Calculated properties

| Compound | Space group | System | Method | Remark | Highest-frequency Γ mode without LO–TO splitting [1/cm] |
|---|---|---|---|---|---|
| TiIrRhPt | Pmmm | +1.5% uniaxial strain along [100] | PET-OMAD-S (machine-learned potential) | without LO-TO splitting | 214 |
| monoclinic Sr2CrNbO6 | C2/m, #12 | - | HSE06 | not the ground state; without LO-TO splitting | 857 |
| monoclinic MgY2F8 | C2/m, #12 | [010] axis strained uniaxially by -1.5% | r2SCAN | without LO-TO splitting | 602 |
| HfTiSb | P4/nmm | - | PET-MAD-S 1.6 (machine-learned potential) | without LO-TO splitting | 302 |